PBEsol predicts that C1 Cr2 N1 (space group P-6m2) (-4.5% uniaxial deformation along [0001]) has a N(E) within ~0.2 eV of EF of 0.469 states/eV per atom.
vdW-DF predicts that Hf2 S5 Te1 Zr1 (space group P3m1) has a N(E) within ~0.2 eV of EF of 0.155 states/eV per atom.
rSCAN gives Li1 Pd1 Pt6 (space group P4/mmm) (-1% uniaxial deformation along [001]) a N(E) within ~0.2 eV of EF of 0.988 states/eV per atom.
LDA gives Ti2CuAl (space group P4/mmm) (-1% biaxial strain in the (001) plane) a N(E) within ~0.2 eV of EF of 1.007 states/eV per atom.
RPBE predicts that Co2 Fe1 Ni1 (space group P4/mmm) (uniaxial strain ∥ [100]: +2%, transverse dimensions constant) has a N(E) within ~0.2 eV of EF of 0.863 states/eV per atom, a spin polarisation near the Fermi level of -61.45 % and a largest local magnetic moment (spin contribution) of 2.569 Bohr magnetons.
PBE+D3(BJ) gives Hf1 S1 Se3 Sn1 (space group Pm) (remark: doubtful) a N(E) within ~0.2 eV of EF of 0.187 states/eV per atom.
PBE gives Bi1 Ti3 (space group P63/mmc) a N(E) within ~0.2 eV of EF of 1.594 states/eV per atom.
r2SCAN predicts that Mo2 V1 Zr1 (space group P2/m) has a N(E) within ~0.2 eV of EF of 1.094 states/eV per atom, a ⟨vF⟩ of 4.055 10⁵ m/s, a polycrystalline shear modulus in the Voigt-Reuss-Hill approximation of 47.69 GPa, a VRH Young's modulus of 131.7 GPa, a polycrystalline Poisson's ratio ν (Hill average) of 0.380 and a longitudinal sound velocity vl (polycrystalline) of 5.403 km s⁻¹.